(010)-oriented Hg₂MgSSe₂ surface in Cmc2₁, no. 36, 10.9-Å-thick slab by optB86b-vdW → electron affinity (EA) 4.8 eV
In4AlP4Sb in Cm, (11-20) surface, 6.3 Å film by r²SCAN+D3(BJ) → electron affinity (EA) 4.5 eV
(11-20)-oriented AlHPRb surface in P6₃mc, no. 186, 4.0-Å-thick slab by WC → electron affinity (EA) 1.0 eV
(100)-oriented CdO₅Zn₄ surface in I-4, no. 82, 7.3-Å-thick slab by WC → electron affinity (EA) 4.9 eV
(100)-oriented Ag₂BaSe₂SiTe₂ surface in C2, no. 5, 14.7-Å-thick slab by TASK (remark: doubtful: the cells may differ in a second way, such as a distortion that only some of them made, so their differences needn't come from the stated change) → electron affinity (EA) 3.1 eV
(100)-oriented F₃InMn surface in C2/m, no. 12, 16.2-Å-thick slab by HISS (remark: not the ground state) → electron affinity (EA) 2.6 eV
magnesium orthosilicate (Mg₂SiO₄) in Fddd, no. 70, (001) face, 10.8-Å-thick slab by DFT (PBEsol) → electron affinity (EA) 3.5 eV
(100)-oriented Al₂GaPSb₂ surface in Imm2, no. 44, 4.2-Å-thick slab by DFT (PBEsol) → electron affinity (EA) 3.8 eV
Al₂MgSe₄, two-dimensional crystal by HSE06 hybrid DFT → electron affinity (EA) 3.3 eV
(100)-oriented HfO₈SiTi₂ surface in Imm2, no. 44, 9.6-Å-thick slab by TM → electron affinity (EA) 5.9 eV
(001)-oriented La₂N₄W surface in Fddd, no. 70, 16.4-Å-thick slab by BEEF-vdW → electron affinity (EA) 3.9 eV
(11-20)-oriented As₂Sn₂Sr surface in R-3m, no. 166, 4.2-Å-thick slab by HISS+SOC → electron affinity (EA) 3.6 eV
Ga₃In₃SeTe₅ in Cm, no. 8, two-dimensional crystal, 1 monolayer by DFT-LDA (remark: doubtful) → electron affinity (EA) 3.8 eV
Al₂Mg₂S₃Te₂ in P-3m1, no. 164, two-dimensional crystal, 1 monolayer by r²SCAN+rVV10 → electron affinity (EA) 2.7 eV
(100)-oriented Bi₂CsRbS₄ surface in C2, no. 5, 7.8-Å-thick slab by DFT (PBEsol) → electron affinity (EA) 2.7 eV
(100)-oriented CsNaTe surface in P4/nmm, no. 129, 10.5-Å-thick slab by DFT (PBEsol) → electron affinity (EA) 1.8 eV
In3GaSe4 in Pm, sheet, 1 layer by DFT-LDA (remark: doubtful) → electron affinity (EA) 4.5 eV
(010)-oriented Be₂CdSe₃ surface in Fdd2, no. 43, 11.6-Å-thick slab by HLE17 → electron affinity (EA) 4.0 eV
(11-20)-oriented Al₂Ga₃P₄Sb surface in R3m, no. 160, 5.9-Å-thick slab by SCAN+rVV10 → electron affinity (EA) 5.0 eV
(010)-oriented AgF₈GaNi₂ surface in Cmmm, no. 65, 10.1-Å-thick slab by r²SCAN+rVV10 → electron affinity (EA) 4.8 eV
(100)-oriented double perovskite AgAuCl₆Cs₂ surface in I4/mmm, no. 139, 7.2-Å-thick slab by DFT (PBEsol) → electron affinity (EA) 5.0 eV
(010)-oriented F₂H₃K₅ surface in C2/m, no. 12, 5.8-Å-thick slab by r2SCAN meta-GGA → electron affinity (EA) 0.5 eV
BiCO₃ in R-3m, no. 166, two-dimensional crystal, thickness of 2 layers by rev-vdW-DF2 → electron affinity (EA) 3.3 eV
InGaAsSb in Cm, (010) surface, 8.6 Å film by r2SCAN meta-GGA → electron affinity (EA) 3.8 eV